r2SCAN+rVV10 run on clean monoclinic WO3(001) surface, ligand transfer O* + Hacac → O-H* + acac*, which hands acac to a top W atom (originally bonded to 5 O), 1.08 nm² cell finished: zero-point energy change upon adsorption prior to reaction = 0.04 eV
r2SCAN+rVV10 run on bare β-Si3N4(0001), reaction AlMe3 → AlMe2* + Me* (dissociative adsorption), 1.50 nm² cell finished: ZPE(adsorbed pre-reaction complex) − ZPE(separated reactants) = 0.09 eV
r2SCAN+rVV10 run on hydroxylated rutile SnO2(110), with 4.7 terminal OH and 4.7 bridging OH per nm², reaction OH* + MeOH → OMe* + H2O (surface group's replacement), 1.29 nm² cell (remark: sensitive to the slab's thickness) finished: ZPE shift of the initial-state adsorption energy (before reaction) = 0.08 eV, change in the reaction energy on including ZPE, for separated reactants going to separated products = -0.05 eV
r2SCAN+rVV10 run on clean Pt(111), reaction MoOCl4 → MoOCl3* + Cl* (dissociative adsorption), 1.07 nm² cell (remark: its electronic state is in doubt) finished: ZPE shift of the initial-state adsorption energy (before reaction) = 0.00 eV
r2SCAN+rVV10 run on α-AlF3 (01-12) surface with one additional AlF3 unit on it, ligand transfer F* + BCl3 → Cl* + BFCl2, which hands Cl to the added Al atom (originally bonded to 5 F; already with 1 Cl in place of as many F), 1.92 nm² cell finished: zero-point energy change upon adsorption prior to reaction = 0.03 eV, zero-point correction to ΔEr, non-interacting reactants to non-interacting products = 0.00 eV
r2SCAN+rVV10 run on bare ZrN(100), etch step *Zr + *NH2 + HCl(g) → *Zr-Cl + NH3(g) (HCl turning NH2 into NH3; once the site has reacted with 2 HCl), 1.36 nm² cell finished: zero-point energy change upon adsorption prior to reaction = -0.01 eV, zero-point correction to ΔEr, non-interacting reactants to non-interacting products = 0.05 eV
r2SCAN+rVV10 run on amorphous SiO2 surface with 1.4 free OH/nm², etch step (*O)2Si(OH)2 + H2O(g) → (*O)Si(OH)3 + *OH (H2O breaking the Si-O back bond, with a neighbouring group of the surface as the proton's relay; once the site has reacted with 1 H2O), at the Si that starts bonded to O at 1.61, O at 1.63, O at 1.63 and O at 1.64 Å, whose 1.63 Å bond breaks, 1.45 nm² cell (remark: one patch of a glass that a learned potential made; one site of one small amorphous model; the surface is metastable, as it has a lower form) finished: zero-point energy term in the adsorption energy of the pre-reaction complex = 0.11 eV
r2SCAN+rVV10 run on otherwise bare In0.25Ga0.75N(10-10), reaction NH3(g) + CH3* → NH2* + CH4(g) (exchange with a surface group; the molecule's H atom bonds to the surface group's C atom, and the rest of the molecule stays on the surface) at a surface Ga atom, a neighbouring N bears H, 1.39 nm² cell (remark: one random arrangement of the alloy) finished: ZPE shift of the initial-state adsorption energy (before reaction) = 0.13 eV, change in the reaction energy on including ZPE, for separated reactants going to separated products = 0.00 eV
r2SCAN+rVV10 run on θ-phase TaN(0001) with one monolayer of NH occupying the lattice sites of the next N layer, reaction N-H* + InMe3 → N-InMe2* + CH4 (first ligand exchange), 0.89 nm² cell (remark: its electronic state is in doubt) finished: ZPE shift of the initial-state adsorption energy (before reaction) = 0.03 eV, change in the reaction energy on including ZPE, for separated reactants going to separated products = -0.01 eV
r2SCAN+rVV10 run on Si(100)-(2×1):Cl with one Cl on each dimer atom, etch step (*Si)2(*SiCl)GeCl + Cl(g) → (*Si)(*SiCl)GeCl2 + *Si• (Cl• breaking the Ge-Si back bond, from the Ge side; Ge in place of the reacting Si atom), 1.18 nm² cell (remark: without the halogen atom's spin-orbit coupling) finished: zero-point energy change upon adsorption prior to reaction = 0.01 eV, difference in zero-point vibrational energy between the product and the separated reactants = 0.02 eV
r2SCAN+rVV10 run on (110) surface of MgF2, ligand transfer F* + AlCl2(CH3) → Cl* + AlFCl(CH3), which hands Cl to a top Mg atom (originally bonded to 5 F), 1.58 nm² cell finished: zero-point energy change upon adsorption prior to reaction = 0.04 eV
r2SCAN+rVV10 run on hydroxylated anatase TiO2(001), with 4.7 terminal OH per nm², reaction O-Ti(OMe)3* + H2O → O-Ti(OH)(OMe)2* + MeOH (co-reactant's ligand exchange; following O-H* + Ti(OMe)4 → O-Ti(OMe)3* + MeOH; the grafted Ti is bonded to one O and one OH of the surface), 1.28 nm² cell finished: ZPE shift of the initial-state adsorption energy (before reaction) = 0.12 eV, change in the reaction energy on including ZPE, for separated reactants going to separated products = 0.10 eV